compound & symmetry & system & theory & remark & result & lab value \\
\hline
AgCu$_4$Al$_2$(100) surface & #139 & slab thickness = 7.5 Å & DFT-r2SCAN & - & density of states within about 0.2 eV of the Fermi level 0.285 states/eV per atom & - \\
CdCr$_2$SnO$_6$ & #146 & point defect Ga$_\text{Cd}$, 1/4 substitution & AK13 & - & net spin moment of the cell 25 μB; largest spin moment on one atom 3.133 μB & - \\
InAlCl6 & - & Se substituting for Cl in a sheet, 1 in 24 & DFT-HSE06 & - & lattice constant a 6.276 Å; height between the outermost atoms 2.993 Å; mean distance from the doped site to its 2 nearest neighbours 2.585 Å; change in area per atom 0.429 % & - \\
Ta$_2$TiC$_2$Si & #107 & - & r2SCAN+SOC & - & density of states within about 0.4 eV of the Fermi level 0.280 states/eV per atom & - \\
BaAl$_2$Sn$_2$ & #129 & - & DFT-HSE06 & doubtful & density of states within about 0.2 eV of the Fermi level 0.337 states/eV per atom & - \\
NaPbIrH$_6$ & #216 & point defect Sb$_\text{Pb}$, 1/4 substitution & DFT-r2SCAN & - & lattice constant a 7.471 Å; change in volume per atom 1.427 % & - \\
Mo$_2$Ir$_5$Pt & #38 & point defect V$_\text{Mo}$ (q = 0) (site 1 of 2), 32 atoms/cell & DFT-r2SCAN & - & density of states within about 0.4 eV of the Fermi level 0.626 states/eV per atom & - \\
scandium(III) selenide & #11 & - & DFT-r2SCAN & - & volume 24.8 Å³ per atom & - \\
La$_8$Ge$_5$As & #82 & - & DFT-r2SCAN & - & density of states within about 0.4 eV of the Fermi level 0.632 states/eV per atom & - \\
ScV$_4$Ru$_5$(110) surface & #123 & slab thickness = 4.2 Å & DFT-HSE06 & - & density of states within about 0.2 eV of the Fermi level 0.618 states/eV per atom & - \\
Y2CoIn2 & C2/m & - & PET-OMat-S (machine-learned potential) & - & volume 23.8 Å³ per atom & - \\
Sr$_2$Ti$_2$Bi$_2$OF$_2$(100) surface & #139 & slab thickness = 4.1 Å & DFT-HSE06 & doubtful: this k-mesh is coarse for a metal & ionization potential 3.52 eV & - \\
YInAl$_4$N$_6$ & #8 & - & DFT-HSE06 & - & calculated widest gap near the Fermi level 3.636 eV; calculated gap between filled and empty levels 3.636 eV & - \\
Cu2Ni2Zn4SiGe & P2/m & - & AM05 & doubtful: it includes the strain energy of another functional's geometry & energy of mixing from CuNiZn2Ge and CuNiZn2Si in the P2/m structure -1.046 meV/atom & - \\
MnGaGe & #129 & point defect Cd$_\text{Ge}$, 1/8 substitution & DFT-PBEsol & - & density of states within about 0.4 eV of the Fermi level 0.514 states/eV per atom; spin polarisation near the Fermi level -27.95 %; net spin moment of the cell 14.81 μB; largest spin moment on one atom 1.952 μB & - \\
HfTi3Ge2Si6 & C2 & Al substituting for Ge (10-fold site), 1 in 6 & DFT (LDA) & doubtful: it includes the strain energy of another functional's geometry & substitution energy 0.24 eV & - \\
B2 PdCu & #221 & point defect Ti$_\text{Pd}$, 1/16 substitution & PBEsol+DMFT & - & largest lasting moment of a d shell in the paramagnet 0.221 μB; largest instantaneous moment of a d shell 1.622 μB & - \\
Y$_2$ZrO$_5$ & #15 & point defect Zr$_\text{Y}$ (q = 0), 32 atoms/cell & DFT-r2SCAN & - & mean outward shift of the defect site's first shell of neighbours -0.112 Å; largest shift of a host atom 0.205 Å & - \\
rock-salt gallium nitride(110) surface & - & slab thickness = 10.5 Å & EV93 & - & work function 4.14 eV & GaN (P63mc): work function = 4.1 eV \\
ScAuGa & #187 & point defect V$_\text{Sc}$ (q = 0) (site 1 of 2), 36-atom supercell, elemental reference states & DFT-HSE06 & doubtful: it includes the strain energy of another functional's geometry & formation energy 2.90 eV & - \\
Ta$_4$WSe$_{10}$ & #8 & 2D sheet, thickness 1 layer & r2SCAN+D3(BJ) & - & cleavage energy 0.46 J/m² & - \\
Sc$_4$Ag$_2$CuAl(11$\bar{2}$0) surface & #166 & slab thickness = 9.5 Å & DFT-PBEsol & - & density of states within about 0.2 eV of the Fermi level 0.870 states/eV per atom & - \\
Sc$_5$RuPd$_4$ & #123 & - & r2SCAN+SOC & - & density of states within about 0.2 eV of the Fermi level 0.485 states/eV per atom & - \\
BaNi$_3$P$_2$ & #12 & - & DFT-PBEsol & - & lowest optical phonon at the zone centre (negative if imaginary) 79.32 cm⁻¹ & - \\